compound & case & theory & remark & 0 K thermochemical threshold energy [eV] \\
\hline
ionizing electron–Ru(C$_{2}$H$_{4}$)(CO)$_{3}$ collision in the gas phase that yields the Ru(CO)$_{3}$ cation, a neutral C$_{2}$H$_{4}$ fragment and 2 free electrons & - & r²SCAN-D4//ωB97X-D3(BJ) & not checked against measurements & 9.30 \\
gas-phase ion-pair formation e⁻ + GeH3(iBu) → GeH2(iBu)⁺ + H⁻ + e⁻ & - & r²SCAN-D4//ωB97X-D3(BJ) & not checked against measurements & 9.74 \\
gas-phase dissociative ionization e⁻ + RhCp(PF3) → Rh(PF3)⁺ + Cp + 2 e⁻ & - & ωB97M-V//ωB97X-D3(BJ) & not checked against measurements; a ground state's spin is unsure & 10.54 \\
dissociative electron attachment to gas-phase ZnH(NH$_{2}$) forming NH$_{2}$⁻ and ZnH & - & r²SCAN-D4//ωB97X-D3(BJ) & not checked against measurements & 2.91 \\
gas-phase dissociative ionization e⁻ + AlF3(PMe3) → AlF3⁺ + PMe3 + 2 e⁻ & - & PBE0-D3(BJ)//ωB97X-D3(BJ) & not checked against measurements & 15.60 \\
electron-induced loss of a singly charged chlorine cation from gas-phase LaCl$_{2}$(NCO) leaving neutral LaCl(NCO) and 2 free electrons & - & ωB97M-V//ωB97X-D3(BJ) & not checked against measurements & 18.40 \\
dissociative electron attachment to gas-phase In(SiH$_{3}$)$_{3}$ forming SiH$_{3}$⁻ and In(SiH$_{3}$)$_{2}$ & - & r²SCAN-D4//ωB97X-D3(BJ) & not checked against measurements & 1.13 \\
gas-phase dissociative electron attachment e⁻ + As(SiMe3)Cl2 → AsCl2⁻ + SiMe3 & - & B2GP-PLYP-D3(BJ)//ωB97X-D3(BJ) & not checked against measurements; a ground state's spin is unsure & 1.07 \\
dissociative electron attachment to gas-phase Hf(OH)$_{2}$ forming OH⁻ and Hf(OH) & - & ωB97M-V//ωB97X-D3(BJ) & not checked against measurements & 3.90 \\
process e⁻ + W(C$_{2}$H$_{4}$)(CO)$_{5}$ → W(C$_{2}$H$_{4}$)(CO)$_{4}$⁻ + CO (DEA, gas phase) & - & ωB97M-V//ωB97X-D3(BJ) & not checked against measurements & -0.07 \\
the gas-phase dissociative electron attachment e⁻ + Ni(dmap) → Ni + dmap⁻ & dmap: 1-dimethylamino-2-propoxo & ωB97M-V//ωB97X-D3(BJ) & not checked against measurements; the double hybrid and the other functionals disagree & 1.95 \\
the gas-phase ion-pair formation e⁻ + Co(CO)2(NO)(OH2) → Co(CO)2(NO)⁻ + H2O⁺ + e⁻ & - & r²SCAN-D4//ωB97X-D3(BJ) & not checked against measurements & 10.92 \\
gas-phase dissociative electron attachment e⁻ + Co(EtCp)H → CoH + EtCp⁻ & - & B2GP-PLYP-D3(BJ)//ωB97X-D3(BJ) & not checked against measurements; spin-contaminated; an electronic state is unsure & 1.96 \\
gas-phase dissociative electron attachment e⁻ + AuMe(N2) → Au(N2)⁻ + CH3 & - & ωB97M-V//ωB97X-D3(BJ) & not checked against measurements & 1.19 \\
the gas-phase dissociative electron attachment e⁻ + Et2S2 → CH3CHSSCH2CH3 + H⁻ & parent molecule: diethyl disulfide & ωB97M-V//ωB97X-D3(BJ) & not checked against measurements & 3.21 \\
dissociative electron capture by gaseous FCN to give CN⁻ and atomic fluorine & parent molecule: cyanogen fluoride & ωB97M-V//ωB97X-D3(BJ) & not checked against measurements & 1.33 \\
dissociative electron ionisation of isolated SiH(NH$_{2}$) (products: SiH, NH$_{2}$⁺, 2 e⁻) & - & B2GP-PLYP-D3(BJ)//ωB97X-D3(BJ) & not checked against measurements & 15.54 \\
electron-induced loss of a singly charged fluorine cation from gas-phase GeF$_{2}$(OH) leaving neutral GeF(OH) and 2 free electrons & - & CCSD(T)//ωB97X-D3(BJ) & not checked against measurements & 20.27 \\
formation of the TaCl$_{3}$⁺/Br⁻ ion pair in electron collisions with free TaCl$_{3}$Br molecules & - & ωB97M-V//ωB97X-D3(BJ) & not checked against measurements & 7.98 \\
the gas-phase dissociative ionization e⁻ + CHF2CHF → CHF2CH + F⁺ + 2 e⁻ & parent molecule: 1,2,2-trifluoroethyl radical & B2GP-PLYP-D3(BJ)//ωB97X-D3(BJ) & not checked against measurements & 22.50 \\
gas-phase dissociative electron attachment e⁻ + Zr(SiH3)(OMe)3 → Zr(SiH3)(OMe)2⁻ + OCH3 & - & B2GP-PLYP-D3(BJ)//ωB97X-D3(BJ) & not checked against measurements; a ground state's spin is unsure & 4.71 \\
dissociative ionization of gaseous P(SH) to P + SH⁺ + 2 e⁻ by electron impact & - & PBE0-D3(BJ)//ωB97X-D3(BJ) & not checked against measurements; a ground state's spin is unsure & 13.22 \\
gas-phase dissociative ionization e⁻ + AsHMe → AsH + CH3⁺ + 2 e⁻ & - & r²SCAN-D4//ωB97X-D3(BJ) & not checked against measurements & 12.52 \\
gas-phase dissociative ionization e⁻ + InMe(NMe2)2 → InMe(NMe2)⁺ + NMe2 + 2 e⁻ & - & B2GP-PLYP-D3(BJ)//ωB97X-D3(BJ) & not checked against measurements & 8.56 \\
dissociative attachment (e + Bi(SH) → SH⁻ + Bi, gas phase) & - & r²SCAN-D4//ωB97X-D3(BJ) & not checked against measurements & 0.10 \\
gas-phase dissociative ionization e⁻ + SeH(SiMe3) → SeH + SiMe3⁺ + 2 e⁻ & - & PBE0-D3(BJ)//ωB97X-D3(BJ) & not checked against measurements & 9.71 \\
gas-phase dissociative electron attachment e⁻ + tBu-amd → CH3C(N)NC(CH3)3 + tBu⁻ & parent molecule: the neutral radical of the N,N'-di-tert-butylacetamidinato ligand & PBE0-D3(BJ)//ωB97X-D3(BJ) & not checked against measurements & 2.91 \\
electron-induced loss of a singly charged chlorine cation from gas-phase V(CF$_{3}$)Cl$_{3}$ leaving neutral V(CF$_{3}$)Cl$_{2}$ and 2 free electrons & - & B2GP-PLYP-D3(BJ)//ωB97X-D3(BJ) & not checked against measurements & 16.45 \\
the gas-phase dissociative ionization e⁻ + RuCl2(CO) → RuCl(CO)⁺ + Cl + 2 e⁻ & - & r²SCAN-D4//ωB97X-D3(BJ) & not checked against measurements & 12.16 \\
reaction HCOOH(g) + e⁻ → O$_{2}$CH⁺(g, rearranged) + H⁻(g) + e⁻ & parent molecule: formic acid & CCSD(T)//ωB97X-D3(BJ) & not checked against measurements & 11.53 \\
gas-phase dissociative ionization e⁻ + Fe(OH)(Me-amd) → Fe(OH)⁺ + Me-amd + 2 e⁻ & Me-amd: N,N'-dimethylacetamidinato & B2GP-PLYP-D3(BJ)//ωB97X-D3(BJ) & not checked against measurements & 11.80 \\
gas-phase ion-pair formation e⁻ + GaMe2(NMe2) → GaMe(NMe2)⁺ + CH3⁻ + e⁻ & - & PBE0-D3(BJ)//ωB97X-D3(BJ) & not checked against measurements & 9.35 \\